{"formula": "SiH3I adsorbate on the Co/Si-terminated CoSi2(110) facet", "xc": "rev-vdW-DF2", "zero-point energy change on adsorption (ΔZPE) [eV]": -0.01, "net Bader charge of the adsorbate [e]": -0.09, "change in work function due to adsorption of one adsorbate per 1.21 nm² [eV]": -0.28, "ω_max of the adsorbate (harmonic) [cm-1]": 2123}
{"formula": "Al(EtCp)Cl2 adsorbed on Al-terminated Ni2Al3(10-11)", "xc": "rev-vdW-DF2", "zero-point energy change on adsorption (ΔZPE) [eV]": -0.05, "net Bader charge of the adsorbate [e]": -1.43, "change in work function due to adsorption of one adsorbate per 1.93 nm² [eV]": 0.08, "ω_max of the adsorbate (harmonic) [cm-1]": 3136}
{"formula": "Ru(CO)5 adsorbate on the Al/Ru-terminated RuAl(110) facet", "xc": "rev-vdW-DF2", "remark": "a pose with a barely broken bond is lower; some starts fell apart, so it may be short-lived", "zero-point energy change on adsorption (ΔZPE) [eV]": -0.06, "net Bader charge of the adsorbate [e]": -2.16, "change in work function due to adsorption of one adsorbate per 1.77 nm² [eV]": 0.43, "ω_max of the adsorbate (harmonic) [cm-1]": 2022}
{"formula": "Al(CH3)Cl2 on Al-terminated NiAl(100)", "xc": "rev-vdW-DF2", "zero-point energy change on adsorption (ΔZPE) [eV]": 0.01, "net Bader charge of the adsorbate [e]": -1.30, "change in work function due to adsorption of one adsorbate per 1.0 nm² [eV]": 0.07, "ω_max of the adsorbate (harmonic) [cm-1]": 3014}